DFT results

formula & case & method & remark & result \\
\hline
H-decorated B_Si near the interface of SiO2 on Si(001), interface model 2 & located in Si, interface 1 at a distance of 8.0 Å & HISS & one site in one model; not checked against measurements & passivation reaction energy (negative if exothermic) exchanging atoms with H2 molecules (Fermi level at mid-gap of Si) 0.40 eV \\
N vacancy with 2 H atoms added near the interface between SiO2 and the polar faces of GaN & 1.3 Å into the GaN from its (0001) gallium-face interface with SiO2 (interface 1) & HISS & one site in one model; the defect moves or rebonds away from this site; includes a wider rearrangement of the stack; an unsure charge correction; the passivant doesn't stay bonded at the defect; its depth differs with its charge; not checked against measurements & passivation reaction energy (negative if exothermic) exchanging atoms with H2 molecules (Fermi level at mid-gap of GaN) -0.15 eV \\
Si vacancy with added 3 H near the interface of nitrided SiO2 on 4H-SiC(11-20) & distance 2.2 Å from interface 1 into 4H-SiC & HISS & one site in one model; the defect moves or rebonds away from this site; includes a wider rearrangement of the stack; not checked against measurements & passivation reaction energy (negative if exothermic) exchanging atoms with H2 molecules (Fermi level at mid-gap of 4H-SiC) -5.46 eV \\
C on Ga's site with added H near the interface of Si3N4 on the polar faces of GaN & 0.5 Å into the GaN from interface 1, the Ga face, (0001), of GaN against Si3N4 & HSE06 hybrid DFT & one site in one model; not checked against measurements & passivation reaction energy (negative if exothermic) exchanging atoms with H2 molecules (Fermi level at mid-gap of GaN) -1.16 eV \\
near-interfacial P_Si defect with H incorporated in Si3N4-on-Si(001) & located in Si, interface 1 at a distance of 1.2 Å & r2SCAN meta-GGA & one site in one model; not checked against measurements & passivation reaction energy (negative if exothermic) exchanging atoms with H2 molecules (Fermi level at mid-gap of Si) 0.02 eV \\
O dangling bond (backed by one Al and one H) with added H near the interface of amorphous Al2O3 on monolayer WSe2 & d_int = 1.9 Å (in a-Al2O3, from interface #2) & HSE06+D3(BJ) & one site in one model; includes a wider rearrangement of the stack; a lower structure may be missing; not checked against measurements & passivation reaction energy (negative if exothermic) exchanging atoms with H2 molecules (Fermi level at mid-gap of monolayer WSe2) -0.78 eV \\
Si vacancy with added 2 H near the interface of pseudomorphic Si0.5Ge0.5 on Si(001) & located in Si, interface 1 at a distance of 3.4 Å & HISS & one site in one model; the defect moves or rebonds away from this site; not checked against measurements & passivation reaction energy (negative if exothermic) exchanging atoms with H2 molecules (Fermi level at mid-gap of Si0.5Ge0.5) -1.88 eV \\
O vacancy with added H near the GeO2/Ge(001) interface & d_int = 0.4 Å (in a-GeO2, from interface #1) & HSE06 hybrid DFT & one site in one model; the passivant doesn't stay bonded at the defect; not checked against measurements & passivation reaction energy (negative if exothermic) exchanging atoms with H2 molecules (Fermi level at mid-gap of Ge) -0.08 eV \\